Relaxed structures from a DFT study of these cases:
- bis(acetylacetonato)dioxomolybdenum adsorbed on a full inhibitor layer of butanethiol (bound by BuSH → C4H9S* + ½ H2; 5.6 per nm²) on bare TiN(100)
- the reaction MoO2(acac)2 → C10H13MoO6* + H* (by C-H scission, on the surface's metal atoms; MoO2(acac)2 = bis(acetylacetonato)dioxomolybdenum) at a full inhibitor layer of butanethiol (bound by BuSH → C4H9S* + ½ H2; 5.6 per nm²) on bare TiN(100)
- the reaction [C4H9S]* + MoO2(acac)2 → acac* + [C4H9S]MoO2(acac) (MoO2(acac)2 = bis(acetylacetonato)dioxomolybdenum) at a full inhibitor layer of butanethiol (bound by BuSH → C4H9S* + ½ H2; 5.6 per nm²) on bare TiN(100)
- bis(acetylacetonato)dioxomolybdenum adsorbed on a full inhibitor layer of butanethiol (bound by BuSH → C4H9S* + ½ H2; 5.6 per nm²), less one molecule per cell, on bare TiN(100)
- the reaction [C4H9S]* + MoO2(acac)2 → acac* + [C4H9S]MoO2(acac) (MoO2(acac)2 = bis(acetylacetonato)dioxomolybdenum) at a full inhibitor layer of butanethiol (bound by BuSH → C4H9S* + ½ H2; 5.6 per nm²), less one molecule per cell, on bare TiN(100)

They can include metastable forms and reference structures, such as a clean host or a free molecule. Learned potentials proposed many of the starting structures, and made any amorphous part.

A slab (C50H104MoN80O6S10Ti80), relaxed in r2SCAN+rVV10 with the first 80 atoms held:
331
Lattice="13.3585 0 0 0 13.3585 0 0 0 32.5" pbc="T T F"
N 0 0 6
N 6.679 0 6
Ti 4.676 0.668 6
Ti 11.355 0.668 6
N 2.672 1.336 6
N 9.351 1.336 6
Ti 0.668 2.004 6
Ti 7.347 2.004 6
N 5.343 2.672 6
N 12.023 2.672 6
Ti 3.34 3.34 6
Ti 10.019 3.34 6
N 1.336 4.008 6
N 8.015 4.008 6
Ti 6.011 4.676 6
Ti 12.691 4.676 6
N 4.008 5.343 6
N 10.687 5.343 6
Ti 2.004 6.011 6
Ti 8.683 6.011 6
N 0 6.679 6
N 6.679 6.679 6
Ti 4.676 7.347 6
Ti 11.355 7.347 6
N 2.672 8.015 6
N 9.351 8.015 6
Ti 0.668 8.683 6
Ti 7.347 8.683 6
N 5.343 9.351 6
N 12.023 9.351 6
Ti 3.34 10.019 6
Ti 10.019 10.019 6
N 1.336 10.687 6
N 8.015 10.687 6
Ti 6.011 11.355 6
Ti 12.691 11.355 6
N 4.008 12.023 6
N 10.687 12.023 6
Ti 2.004 12.691 6
Ti 8.683 12.691 6
Ti 0 0 8.112
Ti 6.679 0 8.112
N 4.676 0.668 8.112
N 11.355 0.668 8.112
Ti 2.672 1.336 8.112
Ti 9.351 1.336 8.112
N 0.668 2.004 8.112
N 7.347 2.004 8.112
Ti 5.343 2.672 8.112
Ti 12.023 2.672 8.112
N 3.34 3.34 8.112
N 10.019 3.34 8.112
Ti 1.336 4.008 8.112
Ti 8.015 4.008 8.112
N 6.011 4.676 8.112
N 12.691 4.676 8.112
Ti 4.008 5.343 8.112
Ti 10.687 5.343 8.112
N 2.004 6.011 8.112
N 8.683 6.011 8.112
Ti 0 6.679 8.112
Ti 6.679 6.679 8.112
N 4.676 7.347 8.112
N 11.355 7.347 8.112
Ti 2.672 8.015 8.112
Ti 9.351 8.015 8.112
N 0.668 8.683 8.112
N 7.347 8.683 8.112
Ti 5.343 9.351 8.112
Ti 12.023 9.351 8.112
N 3.34 10.019 8.112
N 10.019 10.019 8.112
Ti 1.336 10.687 8.112
Ti 8.015 10.687 8.112
N 6.011 11.355 8.112
N 12.691 11.355 8.112
Ti 4.008 12.023 8.112
Ti 10.687 12.023 8.112
N 2.004 12.691 8.112
N 8.683 12.691 8.112
Ti 4.663 0.661 10.236
Ti 11.366 0.673 10.223
Ti 0.655 1.997 10.235
Ti 7.358 2.009 10.223
Ti 3.351 3.345 10.224
Ti 10.005 3.333 10.235
Ti 5.998 4.669 10.236
Ti 12.702 4.681 10.223
Ti 1.991 6.004 10.235
Ti 8.694 6.017 10.223
Ti 11.341 7.34 10.235
Ti 4.687 7.352 10.225
Ti 0.679 8.688 10.223
Ti 7.334 8.676 10.236
Ti 3.327 10.011 10.235
Ti 10.03 10.025 10.223
Ti 12.677 11.348 10.235
Ti 6.023 11.36 10.224
Ti 2.015 12.696 10.223
Ti 8.67 12.684 10.236
N 6.673 0.008 10.267
N 2.666 1.344 10.266
N 9.355 1.326 10.269
N 5.347 2.662 10.269
N 12.016 2.68 10.266
N 1.34 3.998 10.268
N 8.009 4.016 10.266
N 10.69 5.334 10.269
N 4.002 5.352 10.267
N 6.683 6.669 10.27
N 13.352 6.688 10.266
N 2.676 8.005 10.269
N 9.345 8.024 10.266
N 12.026 9.341 10.268
N 5.337 9.359 10.267
N 1.33 10.695 10.266
N 8.019 10.677 10.269
N 4.011 12.013 10.269
N 10.681 12.031 10.266
N 0.004 13.348 10.268
N 4.608 0.636 12.294
N 11.414 0.698 12.255
N 0.599 1.972 12.29
N 7.407 2.034 12.255
N 9.951 3.308 12.292
N 3.399 3.369 12.258
N 5.944 4.644 12.294
N 12.749 4.705 12.256
N 1.935 5.979 12.291
N 8.742 6.042 12.256
N 11.287 7.315 12.292
N 4.734 7.376 12.261
N 0.727 8.713 12.257
N 7.28 8.651 12.294
N 3.272 9.987 12.292
N 10.078 10.049 12.256
N 12.623 11.323 12.293
N 6.07 11.385 12.26
N 2.062 12.72 12.258
N 8.615 12.659 12.294
Ti 6.671 0.023 12.377
Ti 9.366 1.313 12.372
Ti 2.663 1.358 12.375
Ti 5.358 2.649 12.372
Ti 12.013 2.695 12.375
Ti 1.349 3.985 12.371
Ti 8.007 4.029 12.377
Ti 10.7 5.321 12.372
Ti 3.998 5.366 12.377
Ti 6.694 6.655 12.373
Ti 13.349 6.702 12.374
Ti 2.685 7.991 12.372
Ti 9.343 8.038 12.375
Ti 12.037 9.329 12.37
Ti 5.335 9.372 12.376
Ti 1.327 10.709 12.375
Ti 8.029 10.664 12.372
Ti 4.022 11.999 12.371
Ti 10.678 12.046 12.376
Ti 0.014 13.335 12.37
S 10.279 0.087 14.513
S 6.272 1.419 14.512
S 2.248 2.751 14.509
S 11.608 4.091 14.511
S 7.615 5.416 14.515
S 3.582 6.753 14.519
S 12.945 8.1 14.511
S 8.945 9.431 14.513
S 4.927 10.757 14.516
S 0.925 12.099 14.515
H 4.095 0.59 15.14
H 0.054 1.952 15.135
H 9.432 3.287 15.198
H 5.443 4.589 15.169
H 1.39 5.955 15.151
H 10.765 7.285 15.164
H 6.766 8.619 15.167
H 2.743 9.943 15.158
H 12.103 11.282 15.164
H 8.098 12.638 15.168
C 5.043 0.745 15.669
C 1.008 2.081 15.659
C 10.398 3.423 15.697
C 6.395 4.748 15.688
C 2.343 6.086 15.674
C 11.72 7.433 15.68
C 7.722 8.764 15.683
C 3.698 10.084 15.677
C 13.059 11.428 15.681
C 9.055 12.778 15.683
H 1.353 1.087 15.95
H 10.757 2.432 15.984
H 6.76 3.769 16.005
H 2.69 5.093 15.968
H 12.079 6.447 15.982
H 8.078 7.776 15.986
H 4.053 9.094 15.974
H 0.058 10.44 15.981
H 9.411 11.787 15.977
H 5.405 13.119 15.974
H 4.445 2.616 16.539
H 5.85 6.647 16.523
H 7.156 10.644 16.545
H 8.469 1.283 16.576
H 0.412 3.937 16.557
H 9.819 5.282 16.597
H 1.753 7.948 16.563
H 11.129 9.303 16.551
H 3.106 11.948 16.556
H 12.473 13.297 16.555
C 8.896 0.326 16.893
C 4.847 1.654 16.872
C 0.847 2.984 16.873
C 10.27 4.335 16.908
C 6.218 5.679 16.877
C 2.18 6.993 16.885
C 11.555 8.35 16.882
C 7.559 9.685 16.882
C 3.536 10.996 16.883
C 12.892 12.342 16.885
H 9.886 0.545 17.31
H 5.818 1.859 17.338
H 1.839 3.208 17.284
H 11.276 4.572 17.279
H 7.198 5.859 17.337
H 3.17 7.211 17.303
H 12.545 8.574 17.298
H 8.546 9.89 17.312
H 4.527 11.221 17.295
H 0.523 12.559 17.307
H 2.947 0.82 17.429
H 4.283 4.959 17.478
H 5.668 8.889 17.52
H 11.019 11.518 17.548
H 12.345 2.148 17.561
H 0.316 6.149 17.555
H 9.69 7.515 17.556
H 1.671 10.172 17.574
H 7.034 12.841 17.554
H 8.444 3.498 17.699
C 3.914 1.03 17.902
C 5.27 5.116 17.929
C 13.346 2.351 17.961
C 9.462 3.717 18.044
C 1.306 6.372 17.97
C 10.682 7.735 17.968
C 6.654 9.092 17.955
C 2.669 10.381 17.976
C 12.01 11.732 17.968
C 8.023 13.058 17.975
H 4.318 0.057 18.205
H 0.409 1.377 18.228
H 9.902 2.75 18.313
H 5.624 4.134 18.253
H 1.734 5.407 18.266
H 11.104 6.769 18.262
H 7.05 8.12 18.267
H 3.088 9.41 18.263
H 12.426 10.764 18.266
H 8.449 12.089 18.258
H 11.43 0.231 18.939
H 3.337 2.886 18.879
H 4.795 7.017 18.876
H 0.741 8.235 18.939
H 6.136 10.983 18.895
H 7.442 1.548 18.97
H 12.823 4.196 18.987
H 10.103 9.588 18.95
H 2.118 12.237 18.966
C 3.712 1.891 19.139
H 8.898 5.551 19.065
C 5.149 6.018 19.149
C 7.874 0.575 19.211
C 13.238 3.21 19.213
C 1.159 7.259 19.2
C 10.54 8.618 19.201
C 6.5 9.992 19.175
C 2.551 11.264 19.212
C 11.865 12.62 19.196
C 9.403 4.605 19.28
H 10.409 4.841 19.638
H 6.123 6.125 19.637
H 8.841 0.76 19.687
H 4.653 2.036 19.674
H 0.866 3.361 19.659
H 2.129 7.435 19.674
H 11.514 8.808 19.661
H 7.457 10.13 19.687
H 3.535 11.446 19.652
H 12.839 12.811 19.656
H 2.992 1.434 19.824
H 4.467 5.597 19.89
H 0.498 6.803 19.942
H 5.791 9.569 19.891
H 11.223 12.157 19.949
H 7.226 0.106 19.957
H 12.595 2.742 19.963
H 9.902 8.145 19.951
H 1.92 10.798 19.974
H 8.861 4.114 20.088
O 6.527 3.335 20.441
H 2.054 5.067 21.107
H 6.198 7.826 21.468
O 4.358 4.211 21.943
H 4.095 12.809 21.954
Mo 6.412 3.401 22.131
C 2.051 4.611 22.099
C 3.24 3.708 22.224
O 6.809 5.369 22.216
H 7.795 7.741 22.186
H 1.106 4.097 22.262
O 5.35 1.732 22.441
C 6.729 7.692 22.414
C 4.106 1.449 22.643
C 3.071 2.363 22.617
O 7.882 2.792 22.706
H 2.07 2.002 22.806
H 2.153 5.427 22.82
C 3.851 13.353 22.871
C 6.395 6.34 22.954
H 6.458 8.491 23.1
H 2.814 13.159 23.135
H 4.516 12.981 23.651
C 5.704 6.185 24.143
O 5.746 3.831 24.188
C 5.443 4.929 24.726
H 5.411 7.076 24.679
H 3.894 4.225 25.993
C 4.784 4.852 26.071
H 4.512 5.83 26.462
H 5.46 4.356 26.769

A slab (C50H104MoN80O6S10Ti80), relaxed in r2SCAN+rVV10 with the first 80 atoms held:
331
Lattice="13.3585 0 0 0 13.3585 0 0 0 32.5" pbc="T T F"
N 0 0 6
N 6.679 0 6
Ti 4.676 0.668 6
Ti 11.355 0.668 6
N 2.672 1.336 6
N 9.351 1.336 6
Ti 0.668 2.004 6
Ti 7.347 2.004 6
N 5.343 2.672 6
N 12.023 2.672 6
Ti 3.34 3.34 6
Ti 10.019 3.34 6
N 1.336 4.008 6
N 8.015 4.008 6
Ti 6.011 4.676 6
Ti 12.691 4.676 6
N 4.008 5.343 6
N 10.687 5.343 6
Ti 2.004 6.011 6
Ti 8.683 6.011 6
N 0 6.679 6
N 6.679 6.679 6
Ti 4.676 7.347 6
Ti 11.355 7.347 6
N 2.672 8.015 6
N 9.351 8.015 6
Ti 0.668 8.683 6
Ti 7.347 8.683 6
N 5.343 9.351 6
N 12.023 9.351 6
Ti 3.34 10.019 6
Ti 10.019 10.019 6
N 1.336 10.687 6
N 8.015 10.687 6
Ti 6.011 11.355 6
Ti 12.691 11.355 6
N 4.008 12.023 6
N 10.687 12.023 6
Ti 2.004 12.691 6
Ti 8.683 12.691 6
Ti 0 0 8.112
Ti 6.679 0 8.112
N 4.676 0.668 8.112
N 11.355 0.668 8.112
Ti 2.672 1.336 8.112
Ti 9.351 1.336 8.112
N 0.668 2.004 8.112
N 7.347 2.004 8.112
Ti 5.343 2.672 8.112
Ti 12.023 2.672 8.112
N 3.34 3.34 8.112
N 10.019 3.34 8.112
Ti 1.336 4.008 8.112
Ti 8.015 4.008 8.112
N 6.011 4.676 8.112
N 12.691 4.676 8.112
Ti 4.008 5.343 8.112
Ti 10.687 5.343 8.112
N 2.004 6.011 8.112
N 8.683 6.011 8.112
Ti 0 6.679 8.112
Ti 6.679 6.679 8.112
N 4.676 7.347 8.112
N 11.355 7.347 8.112
Ti 2.672 8.015 8.112
Ti 9.351 8.015 8.112
N 0.668 8.683 8.112
N 7.347 8.683 8.112
Ti 5.343 9.351 8.112
Ti 12.023 9.351 8.112
N 3.34 10.019 8.112
N 10.019 10.019 8.112
Ti 1.336 10.687 8.112
Ti 8.015 10.687 8.112
N 6.011 11.355 8.112
N 12.691 11.355 8.112
Ti 4.008 12.023 8.112
Ti 10.687 12.023 8.112
N 2.004 12.691 8.112
N 8.683 12.691 8.112
Ti 4.663 0.661 10.236
Ti 11.366 0.673 10.223
Ti 0.655 1.997 10.235
Ti 7.359 2.009 10.223
Ti 3.351 3.345 10.224
Ti 10.006 3.333 10.235
Ti 5.998 4.668 10.236
Ti 12.702 4.681 10.223
Ti 1.991 6.004 10.235
Ti 8.694 6.017 10.223
Ti 11.341 7.34 10.235
Ti 4.687 7.352 10.224
Ti 0.68 8.689 10.224
Ti 7.334 8.676 10.236
Ti 3.327 10.012 10.235
Ti 10.03 10.025 10.223
Ti 12.677 11.348 10.235
Ti 6.023 11.36 10.224
Ti 2.016 12.696 10.224
Ti 8.67 12.684 10.235
N 6.673 0.008 10.267
N 2.666 1.344 10.267
N 9.355 1.326 10.269
N 5.347 2.662 10.27
N 12.017 2.68 10.266
N 1.34 3.997 10.269
N 8.009 4.016 10.266
N 10.691 5.333 10.269
N 4.002 5.352 10.267
N 6.683 6.669 10.27
N 13.352 6.688 10.266
N 2.676 8.005 10.269
N 9.345 8.024 10.266
N 12.027 9.341 10.269
N 5.337 9.359 10.266
N 1.33 10.695 10.266
N 8.019 10.677 10.269
N 4.012 12.013 10.27
N 10.681 12.031 10.267
N 0.004 13.348 10.269
N 4.608 0.636 12.294
N 11.414 0.698 12.256
N 0.599 1.972 12.291
N 7.408 2.034 12.255
N 9.951 3.308 12.292
N 3.399 3.369 12.259
N 5.944 4.643 12.293
N 12.749 4.706 12.257
N 1.935 5.979 12.291
N 8.742 6.042 12.256
N 11.287 7.315 12.292
N 4.734 7.376 12.26
N 0.727 8.713 12.257
N 7.28 8.651 12.293
N 3.272 9.987 12.292
N 10.078 10.05 12.257
N 12.623 11.323 12.293
N 6.071 11.385 12.258
N 2.063 12.72 12.257
N 8.616 12.659 12.294
Ti 6.672 0.023 12.377
Ti 9.366 1.313 12.372
Ti 2.663 1.359 12.376
Ti 5.358 2.649 12.372
Ti 12.014 2.695 12.375
Ti 1.349 3.985 12.371
Ti 8.008 4.029 12.377
Ti 10.7 5.321 12.372
Ti 3.999 5.366 12.376
Ti 6.694 6.655 12.373
Ti 13.349 6.703 12.374
Ti 2.686 7.992 12.371
Ti 9.342 8.038 12.375
Ti 12.037 9.329 12.371
Ti 5.335 9.372 12.375
Ti 1.327 10.71 12.375
Ti 8.03 10.665 12.372
Ti 4.022 11.999 12.371
Ti 10.678 12.046 12.376
Ti 0.014 13.335 12.371
S 10.28 0.084 14.514
S 6.275 1.418 14.511
S 2.246 2.755 14.511
S 11.607 4.092 14.512
S 7.609 5.414 14.512
S 3.585 6.754 14.515
S 12.941 8.102 14.511
S 8.94 9.432 14.512
S 4.933 10.756 14.513
S 0.927 12.102 14.515
H 4.099 0.587 15.134
H 0.049 1.968 15.143
H 1.393 5.955 15.148
H 9.429 3.285 15.187
H 5.432 4.592 15.156
H 10.757 7.292 15.155
H 6.76 8.622 15.164
H 2.751 9.941 15.159
H 12.106 11.292 15.17
H 8.101 12.634 15.172
C 5.045 0.741 15.665
C 1.005 2.093 15.665
C 10.391 3.425 15.692
C 6.383 4.745 15.678
C 2.345 6.091 15.672
C 11.711 7.437 15.675
C 7.717 8.762 15.68
C 3.707 10.082 15.676
C 13.063 11.432 15.684
C 9.06 12.773 15.685
H 1.346 1.097 15.956
H 10.749 2.436 15.987
H 6.744 3.763 15.991
H 2.692 5.101 15.973
H 12.065 6.45 15.978
H 8.071 7.773 15.977
H 4.063 9.092 15.971
H 0.06 10.443 15.98
H 9.416 11.783 15.977
H 5.407 13.115 15.968
H 4.447 2.609 16.542
H 5.833 6.638 16.521
H 1.765 7.964 16.541
H 11.12 9.308 16.545
H 8.478 1.279 16.581
H 0.419 3.952 16.562
H 9.818 5.294 16.575
H 7.146 10.635 16.556
H 3.124 11.948 16.554
H 12.484 13.301 16.566
C 8.902 0.32 16.897
C 4.845 1.644 16.872
C 0.851 2.998 16.878
C 10.249 4.341 16.899
C 6.208 5.671 16.871
C 2.181 7.008 16.874
C 11.544 8.355 16.876
C 7.557 9.676 16.885
C 3.547 10.994 16.882
C 12.905 12.344 16.892
H 9.894 0.536 17.314
H 5.813 1.843 17.346
H 1.844 3.218 17.286
H 11.249 4.565 17.293
H 7.19 5.856 17.325
H 3.169 7.221 17.298
H 12.532 8.577 17.295
H 8.546 9.885 17.309
H 4.539 11.214 17.296
H 0.538 12.559 17.308
H 2.939 0.811 17.405
H 4.282 4.936 17.481
H 0.305 6.183 17.535
H 9.675 7.524 17.544
H 5.675 8.866 17.534
H 12.346 2.174 17.574
H 8.393 3.529 17.637
H 1.677 10.18 17.564
H 11.032 11.528 17.565
H 7.036 12.846 17.562
C 3.902 1.013 17.888
C 5.27 5.101 17.928
C 13.349 2.371 17.97
C 9.402 3.737 18.013
C 1.292 6.407 17.957
C 10.666 7.74 17.96
C 6.664 9.07 17.961
C 2.674 10.383 17.971
C 12.027 11.733 17.978
C 8.029 13.055 17.98
H 4.3 0.037 18.183
H 0.407 1.394 18.237
H 9.821 2.766 18.298
H 5.632 4.122 18.252
H 1.71 5.443 18.27
H 11.084 6.772 18.254
H 7.067 8.096 18.259
H 3.087 9.41 18.259
H 12.439 10.76 18.266
H 8.448 12.082 18.26
H 3.331 2.861 18.886
H 4.795 7.003 18.873
H 0.727 8.288 18.887
H 10.102 9.598 18.942
H 6.133 10.945 18.927
H 11.475 0.231 18.964
H 7.468 1.549 18.979
H 12.842 4.221 18.996
H 8.854 5.592 19.005
H 2.128 12.241 18.962
C 3.69 1.857 19.135
C 5.146 6.004 19.147
C 7.892 0.572 19.218
C 13.249 3.232 19.222
C 9.314 4.629 19.244
C 1.136 7.315 19.17
C 10.523 8.621 19.194
C 6.517 9.956 19.191
C 2.553 11.264 19.208
C 11.899 12.614 19.213
H 6.117 6.11 19.641
H 8.863 0.746 19.689
H 4.623 1.982 19.687
H 0.879 3.375 19.67
H 10.309 4.831 19.652
H 2.101 7.495 19.653
H 11.494 8.796 19.667
H 7.48 10.104 19.688
H 3.536 11.439 19.657
H 12.877 12.789 19.671
H 2.953 1.398 19.799
H 4.462 5.586 19.886
H 0.463 6.877 19.913
H 9.868 8.155 19.934
H 5.827 9.515 19.916
H 7.243 0.109 19.966
H 12.603 2.769 19.972
H 8.715 4.16 20.024
H 1.915 10.8 19.964
H 11.254 12.153 19.965
O 6.424 3.255 20.509
H 2.135 5.247 20.871
H 6.939 7.761 21.371
C 2.152 5.006 21.938
H 3.79 13.026 21.924
O 4.424 4.419 22.061
H 8.491 7.422 22.111
Mo 6.371 3.372 22.201
C 3.241 4.005 22.177
H 1.17 4.638 22.226
O 7.039 5.273 22.171
C 7.431 7.567 22.327
H 1.866 2.392 22.526
C 2.91 2.665 22.47
H 2.383 5.932 22.465
C 3.851 1.665 22.609
O 5.131 1.842 22.574
C 3.446 0.239 22.79
O 7.765 2.59 22.756
H 2.368 0.13 22.886
C 6.875 6.311 22.915
H 7.304 8.424 22.985
H 3.945 13.182 23.666
O 5.863 3.98 24.246
C 6.26 6.3 24.154
H 6.177 7.234 24.69
C 5.803 5.122 24.777
H 4.14 4.964 26.081
C 5.207 5.188 26.152
H 5.335 6.163 26.617
H 5.654 4.414 26.776

A slab (C46H95MoN80O6S9Ti80), relaxed in r2SCAN+rVV10 with the first 80 atoms held:
317
Lattice="13.3585 0 0 0 13.3585 0 0 0 32.5" pbc="T T F"
N 0 0 6
N 6.679 0 6
Ti 4.676 0.668 6
Ti 11.355 0.668 6
N 2.672 1.336 6
N 9.351 1.336 6
Ti 0.668 2.004 6
Ti 7.347 2.004 6
N 5.343 2.672 6
N 12.023 2.672 6
Ti 3.34 3.34 6
Ti 10.019 3.34 6
N 1.336 4.008 6
N 8.015 4.008 6
Ti 6.011 4.676 6
Ti 12.691 4.676 6
N 4.008 5.343 6
N 10.687 5.343 6
Ti 2.004 6.011 6
Ti 8.683 6.011 6
N 0 6.679 6
N 6.679 6.679 6
Ti 4.676 7.347 6
Ti 11.355 7.347 6
N 2.672 8.015 6
N 9.351 8.015 6
Ti 0.668 8.683 6
Ti 7.347 8.683 6
N 5.343 9.351 6
N 12.023 9.351 6
Ti 3.34 10.019 6
Ti 10.019 10.019 6
N 1.336 10.687 6
N 8.015 10.687 6
Ti 6.011 11.355 6
Ti 12.691 11.355 6
N 4.008 12.023 6
N 10.687 12.023 6
Ti 2.004 12.691 6
Ti 8.683 12.691 6
Ti 0 0 8.112
Ti 6.679 0 8.112
N 4.676 0.668 8.112
N 11.355 0.668 8.112
Ti 2.672 1.336 8.112
Ti 9.351 1.336 8.112
N 0.668 2.004 8.112
N 7.347 2.004 8.112
Ti 5.343 2.672 8.112
Ti 12.023 2.672 8.112
N 3.34 3.34 8.112
N 10.019 3.34 8.112
Ti 1.336 4.008 8.112
Ti 8.015 4.008 8.112
N 6.011 4.676 8.112
N 12.691 4.676 8.112
Ti 4.008 5.343 8.112
Ti 10.687 5.343 8.112
N 2.004 6.011 8.112
N 8.683 6.011 8.112
Ti 0 6.679 8.112
Ti 6.679 6.679 8.112
N 4.676 7.347 8.112
N 11.355 7.347 8.112
Ti 2.672 8.015 8.112
Ti 9.351 8.015 8.112
N 0.668 8.683 8.112
N 7.347 8.683 8.112
Ti 5.343 9.351 8.112
Ti 12.023 9.351 8.112
N 3.34 10.019 8.112
N 10.019 10.019 8.112
Ti 1.336 10.687 8.112
Ti 8.015 10.687 8.112
N 6.011 11.355 8.112
N 12.691 11.355 8.112
Ti 4.008 12.023 8.112
Ti 10.687 12.023 8.112
N 2.004 12.691 8.112
N 8.683 12.691 8.112
Ti 4.695 0.656 10.212
Ti 11.374 0.672 10.215
N 2.677 1.337 10.234
Ti 0.652 1.998 10.209
Ti 7.363 2.023 10.24
Ti 10.023 3.321 10.246
Ti 5.996 4.662 10.243
Ti 12.7 4.686 10.22
N 10.681 5.347 10.239
Ti 1.982 6.004 10.24
Ti 8.664 6.025 10.21
Ti 4.682 7.335 10.239
Ti 11.338 7.373 10.22
Ti 0.678 8.689 10.222
Ti 7.329 8.678 10.236
Ti 3.332 10 10.231
Ti 10.024 10.033 10.22
Ti 12.677 11.344 10.23
Ti 6.028 11.358 10.222
Ti 2.019 12.667 10.202
Ti 8.674 12.699 10.244
N 6.686 0.012 10.269
N 9.361 1.332 10.278
N 5.342 2.667 10.272
N 12.025 2.68 10.258
Ti 3.339 3.361 10.256
N 1.329 4.001 10.275
N 8.016 4.015 10.277
N 3.994 5.346 10.282
N 6.672 6.669 10.274
N 13.345 6.692 10.265
N 2.673 7.999 10.273
N 9.337 8.031 10.262
N 5.336 9.352 10.269
N 12.025 9.351 10.264
N 1.331 10.685 10.263
N 8.02 10.684 10.269
N 4.019 12.005 10.257
N 10.683 12.035 10.267
N 0.012 13.342 10.26
N 4.623 0.62 12.244
N 11.446 0.695 12.242
Ti 2.693 1.334 12.214
N 0.712 1.937 12.246
Ti 10.679 5.349 12.221
N 8.724 6.055 12.241
N 2.079 12.698 12.22
N 7.421 2.038 12.297
N 5.941 4.641 12.309
N 12.65 4.746 12.282
N 1.908 5.981 12.299
N 11.278 7.341 12.281
N 4.724 7.372 12.273
N 0.718 8.71 12.26
N 7.277 8.653 12.296
N 3.274 9.98 12.293
N 10.075 10.058 12.255
N 12.63 11.329 12.296
N 6.072 11.385 12.254
N 8.62 12.667 12.298
Ti 6.667 0.041 12.37
Ti 9.39 1.333 12.386
Ti 5.347 2.666 12.387
Ti 12.058 2.666 12.372
N 3.325 3.328 12.442
N 10.036 3.347 12.421
Ti 1.274 3.999 12.364
Ti 8.024 4.024 12.393
Ti 3.972 5.336 12.401
Ti 6.693 6.644 12.38
Ti 13.326 6.724 12.366
Ti 2.684 7.981 12.374
Ti 9.327 8.059 12.368
Ti 12.032 9.338 12.374
Ti 5.336 9.367 12.379
Ti 1.332 10.705 12.37
Ti 8.026 10.679 12.374
Ti 4.032 11.979 12.357
Ti 10.685 12.053 12.374
Ti 0.036 13.319 12.364
S 10.301 0.109 14.489
S 6.048 1.471 14.529
S 13.272 3.008 14.53
S 7.671 5.407 14.547
S 3.595 6.706 14.535
S 12.935 8.173 14.546
S 8.929 9.479 14.516
S 4.934 10.791 14.514
S 0.982 12.164 14.482
H 3.904 0.394 14.705
H 11.981 4.997 14.91
H 8.099 12.67 15.077
H 10.348 3.203 15.214
H 1.404 5.908 15.165
H 6.753 8.672 15.192
H 2.761 9.962 15.181
H 12.159 11.457 15.236
H 3.542 2.832 15.339
H 5.522 4.574 15.25
H 10.745 7.427 15.273
C 4.555 0.929 15.41
C 12.252 4.133 15.53
C 9.022 12.881 15.629
C 2.36 6.022 15.688
C 7.708 8.835 15.702
C 3.716 10.126 15.693
C 13.127 11.624 15.721
C 6.481 4.732 15.755
C 11.706 7.609 15.769
H 1.872 1.112 15.97
H 2.703 5.026 15.98
H 8.072 7.857 16.028
H 4.084 9.146 16.007
H 9.368 11.934 16.05
C 3.795 2.062 16.082
C 11.004 3.432 16.059
H 6.851 3.75 16.061
H 0.113 10.662 16.106
H 4.865 0.188 16.151
H 8.435 1.489 16.246
H 12.064 6.658 16.167
H 12.88 4.5 16.347
H 12.669 0.251 16.4
H 11.295 2.464 16.483
H 11.122 9.535 16.531
H 7.102 10.721 16.531
H 5.928 6.62 16.612
H 1.819 7.893 16.581
H 3.061 11.981 16.551
C 8.774 0.557 16.712
C 2.522 1.541 16.74
H 10.066 5.256 16.738
H 4.434 2.538 16.833
H 1.452 3.412 16.836
C 13.019 12.663 16.828
C 2.212 6.924 16.907
C 11.548 8.601 16.912
C 7.54 9.782 16.883
C 3.543 11.057 16.885
C 6.313 5.653 16.953
C 10.237 4.238 17.107
H 9.717 0.784 17.224
H 9.241 3.794 17.22
H 0.659 12.857 17.234
H 6.824 13.162 17.203
H 3.205 7.112 17.331
H 12.54 8.842 17.312
H 8.528 10.026 17.291
H 4.53 11.339 17.271
H 2.793 0.728 17.421
H 7.297 5.845 17.402
C 1.77 2.612 17.508
H 4.387 4.907 17.571
H 0.313 6.163 17.569
H 9.68 7.816 17.645
H 5.681 8.956 17.587
H 1.738 10.15 17.624
H 11.096 12.029 17.567
C 7.744 0.091 17.727
H 0.869 2.207 17.981
C 5.376 5.078 18.012
C 1.312 6.335 17.988
C 10.678 8.047 18.036
C 6.675 9.188 17.989
C 2.728 10.424 18.007
C 12.099 12.228 17.961
H 8.109 12.543 18.224
H 7.019 2.053 18.276
H 2.392 3.049 18.291
H 5.737 4.092 18.33
H 1.694 5.355 18.292
H 7.101 8.23 18.306
H 3.202 9.484 18.311
H 11.935 4.69 18.406
H 11.1 7.096 18.378
H 12.458 11.279 18.376
C 10.927 4.27 18.466
H 11.642 0.865 18.672
C 7.433 1.161 18.757
H 11.021 3.259 18.874
H 4.851 6.965 18.949
H 0.8 8.217 18.947
H 10.166 9.973 18.9
H 6.104 11.072 18.914
H 2.069 12.268 18.96
C 12.026 13.277 19.063
H 10.366 4.872 19.186
C 5.24 5.982 19.231
C 1.198 7.234 19.213
C 10.566 9.006 19.214
C 6.539 10.109 19.195
C 2.577 11.335 19.218
H 8.34 1.456 19.296
O 4.197 1.409 19.355
H 13.021 0.118 19.471
H 6.696 0.813 19.481
H 7.518 10.309 19.641
H 3.55 11.607 19.636
H 6.213 6.145 19.705
H 2.177 7.387 19.674
H 11.548 9.188 19.66
H 11.374 12.962 19.882
H 4.568 5.547 19.972
H 0.54 6.794 19.966
H 9.912 8.611 19.994
H 5.902 9.666 19.964
H 1.996 10.842 20.002
H 8.091 4.054 20.32
O 3.118 3.57 20.568
Mo 4.001 2.152 20.864
O 5.779 3.071 20.983
C 7.912 3.917 21.39
O 2.495 0.955 21.453
C 6.901 2.834 21.571
O 5.189 0.542 21.804
H 7.503 4.857 21.766
H 8.853 3.692 21.887
H 1.371 12.004 21.943
H 0.155 13.261 21.874
H 6.906 11.891 22.226
C 6.333 0.569 22.332
C 7.19 1.687 22.288
C 0.975 12.869 22.478
C 2.047 0.545 22.588
H 8.168 1.605 22.739
O 4.007 2.607 23.026
C 6.791 12.661 22.992
H 0.601 12.561 23.452
H 7.734 12.781 23.521
H 6.017 12.314 23.678
C 2.481 0.999 23.822
C 3.429 2.03 23.983
H 2.031 0.571 24.705
C 3.789 2.503 25.361
H 3.623 3.58 25.42
H 4.857 2.338 25.521
H 3.223 1.999 26.141
